Calculated properties

compound & symmetry & functional & result \\
\hline
orthorhombic Ag$_2$SeO$_4$ & Fddd & DFT-HSE06 & theoretical least direct gap 2.41 eV; theoretical band gap with spin-orbit coupling 2.16 eV \\
YSbSe3 & R3m & DFT-HSE06 & theoretical least direct gap 1.14 eV \\